DFT results

compound; functional; remark; energy change of the surface reaction, each species adsorbed on its own [eV]
loss of one H atom from adsorbed CHNH to the surface, forming HCN* and H*, on Al-terminated Al3Ta(110); rev-vdW-DF2; not checked against measurements; 0.49